First-principles data

When ordered LaSc3Sb0.5As3.5 (space group Imm2) is calculated with SevenNet-l3i5 (machine-learned potential), the volume is 23 A^3/atom.
We ran HSE06 on Na5AuCl4 (space group C2/m) and found that its avg. NN distance at the Na site (6 neighbors) is 2.873 Å.
We ran PBEsol on lanthanum bismuth oxide (La2Bi4O9) (space group C2) and found that its average electron effective mass is 1.53 m_0.
When La4Zn4Al3In (space group Pm) (-1.5% uniaxial strain along [100]) is calculated with CHGNet 0.3.0 (machine-learned potential), the volume is 24 A^3/atom.
We ran PBEsol on BaCuSeF (space group P4/nmm) and found that its reciprocal of the direction-averaged inverse hole effective mass is 0.648 m_0.
When titanium cobalt arsenide (TiCo2As2) (space group P-3m1) (+0.5% strain applied along the [1-100] axis) is calculated with PBEsol, the DOS within ~0.2 eV of EF is 0.813 states/eV per atom, the E_strained − E_unstrained is 0.136 meV per atom and the uniaxial stress (tension positive) is 0.707 GPa.
When Re3ZrS4Te4 (space group R3m) is calculated with PBEsol, the calculated bandgap energy is 0.0 eV.
We ran r2SCAN+D3(BJ) on C8H28F6N2O4V2 (space group P-1) (pressurized to 2 GPa) and found that its distance from H to its farthest first-shell neighbor is 1.086 Å and its (V − V0)/V0 is -8.261 %.
We ran r²SCAN on intermetallic CoZn3 (space group I4/mmm) (lattice fixed to that of CoNi3) and found that its magnetization M is 0.3 μ_B/atom.
When ordered Hf0.5Ti0.5SnSeTe3 (space group P1) is calculated with r2SCAN+D3(BJ)-ATM, the DOS within ~0.4 eV of EF is 0.361 states/eV per atom.
We ran PBEsol on Nb2Mo2CN3 (space group P3m1) (+1.2% strain applied along the [0001] axis) and found that its DOS within ~0.2 eV of EF is 0.375 states/eV per atom, its E_strained − E_unstrained is 2.662 meV per atom and its uniaxial stress (tension positive) is 7.309 GPa.
When intermetallic FeAu2In (space group Pmmm) (+1.5% strain applied along the [100] axis) is calculated with PET-OMat-S (machine-learned potential), the volume is 18 A^3/atom.